Calculated properties

Within hybrid DFT (HSE06), tetragonal Nb2FePtSn2 (I-42d) (-3% equibiaxial strain in (100)) is found to have a unit-cell edge length c of 11.69 Å, a crystallographic density D_x of 10.38 g/cm3, an avg. NN distance r_NN of 2.557 Å, a shortest Sn nearest-neighbour distance of 2.554 Å, a maximum distance from Sn to its first-shell neighbors of 3.352 Å and a strain along the (100) plane normal of 2.758 %. Within DFT (r2SCAN), tetragonal ordered AlAs0.2Sb0.8 (I-4m2) (remark: doubtful: two programs disagree under PBEsol) is found to have a unit-cell edge length c of 30.36 Å.